Simulation summary

TiVO4 (I-4m2), at 4 GPa
functional: GGA-PBEsol
lattice constant a: 3.737 Å
lattice constant c: 9.162 Å
density: 4.226 g/cm³
mean distance to the nearest neighbour: 1.899 Å
shortest distance from O to its first shell of neighbours: 1.892 Å
longest distance from O to its first shell of neighbours: 1.994 Å